Calculated properties

PtSSe-on-ZrS2 bilayer, AbC CbA stacked, with the PtSSe layer ordered S-Pt-Se upward, stacking listed bottom to top, anions in uppercase, layers strained to a common in-plane lattice constant by rev-vdW-DF2 (remark: not checked against measurements; sensitive to the choice of valence shells) => relative stacking energy (AbC AcB set to zero) 80.77 meV per unit cell, interlayer spacing d (between the facing atomic planes) 3.487 Å
antiparallel bilayer of CdI2-type ZnBr2 on SnS2 midway between AbC AcB and AbC BaC stacking, stacking listed bottom to top, anions in uppercase, layers strained to a common in-plane lattice constant by HSE06-D3(BJ) on r²SCAN+rVV10 geometries (remark: not checked against measurements; sensitive to the layer spacing, which this method didn't relax) => relative stacking energy (AbC AcB set to zero) 17.42 meV per unit cell